{"compound": "Nb5Mn", "space_group": "Cmmm", "method": "AM05", "density of states N(E) averaged over approximately E_F ± 0.4 eV [states/eV per atom]": 1.060}
{"compound": "ordered Zr0.5Ti0.5Co2", "space_group": "F-43m", "method": "WC", "density of states N(E) averaged over approximately E_F ± 0.4 eV [states/eV per atom]": 1.326}
{"compound": "hexagonal vanadium diboride", "method": "TASK", "density of states N(E) averaged over approximately E_F ± 0.4 eV [states/eV per atom]": 0.344}
{"compound": "W4BC", "space_group": "Pca21", "system": "SL with (m, n) = (2, 2)", "method": "DFT-r2SCAN", "density of states N(E) averaged over approximately E_F ± 0.4 eV [states/eV per atom]": 0.430}
{"compound": "Sr4CdInSi2", "space_group": "Pmm2", "system": "SL with (m, n) = (2, 2)", "method": "WC", "density of states N(E) averaged over approximately E_F ± 0.4 eV [states/eV per atom]": 0.580}
{"compound": "LuIrAl2", "space_group": "Cmcm", "method": "DFT-r2SCAN", "density of states N(E) averaged over approximately E_F ± 0.4 eV [states/eV per atom]": 0.492}
{"compound": "Au3InBiSb", "space_group": "Cmme", "system": "SL with (m, n) = (2, 2)", "method": "SG4", "density of states N(E) averaged over approximately E_F ± 0.4 eV [states/eV per atom]": 0.464}
{"compound": "indium(I) selenide (In2Se)", "space_group": "R-3m", "method": "DFT-PBEsol", "density of states N(E) averaged over approximately E_F ± 0.4 eV [states/eV per atom]": 0.340}
{"compound": "Nb2Mo5W5", "space_group": "P2/m", "system": "1 + 1 superlattice", "method": "DFT-HSE06", "density of states N(E) averaged over approximately E_F ± 0.4 eV [states/eV per atom]": 0.376}
{"compound": "La2Ir2AlGa2", "space_group": "Cm", "method": "DFT-r2SCAN", "density of states N(E) averaged over approximately E_F ± 0.4 eV [states/eV per atom]": 0.555}
{"compound": "ordered BaAg2ZnSi0.5Ge0.5", "space_group": "Pmm2", "system": "SL with (m, n) = (1, 1)", "method": "DFT-PBEsol", "density of states N(E) averaged over approximately E_F ± 0.4 eV [states/eV per atom]": 0.361}
{"compound": "Mg2YSi2", "space_group": "I4/mmm", "method": "HLE17", "density of states N(E) averaged over approximately E_F ± 0.4 eV [states/eV per atom]": 0.429}
{"compound": "Al3Ga3N3P2As", "space_group": "Pm", "system": "1 + 1 superlattice", "method": "WC", "density of states N(E) averaged over approximately E_F ± 0.4 eV [states/eV per atom]": 0.040}
{"compound": "ScInAl2Sb4", "space_group": "P3m1", "system": "SL with (m, n) = (1, 1)", "method": "SCAN", "density of states N(E) averaged over approximately E_F ± 0.4 eV [states/eV per atom]": 0.307}
{"compound": "ordered TaMo0.5W0.5N", "space_group": "P4mm", "system": "SL with (m, n) = (1, 1)", "method": "DFT-r2SCAN", "density of states N(E) averaged over approximately E_F ± 0.4 eV [states/eV per atom]": 0.261}
{"compound": "NbPtSi", "space_group": "Pnma", "method": "TM", "density of states N(E) averaged over approximately E_F ± 0.4 eV [states/eV per atom]": 0.562}